Computed values

With r2SCAN meta-GGA, we obtain for an In atom (neighbours O at 2.13, 2.15, 2.19 and 2.21 Å; nearest metal Zn at 3.01 Å; 1.92 Å from the defect) with the most spin in its sphere at an O vacancy (charge +1; the missing O was bonded to 1 In and 2 Zn; nearest metals Zn at 1.7 Å, In at 1.9 Å, Zn at 2.3 Å, In at 3.3 Å and Zn at 3.3 Å) in amorphous InGaZnO4 (cooled at 270 K/ps) (remark: not checked against measurements; a learned potential made the glass; it may ionize in a larger cell; this method's Ga and In couplings were 30 to 70% too small in two measured radicals; the isotropic part lacks core polarization; this form is never the stable one in HSE06) an isotropic part of the ¹¹⁵In hyperfine tensor of 3836 MHz, a principal value of A(¹¹⁵In) with the smallest magnitude of 3760 MHz, a middle eigenvalue of the In-115 hyperfine matrix (ordered by magnitude) of 3765 MHz and a largest-magnitude principal value of the ¹¹⁵In hyperfine tensor of 3984 MHz.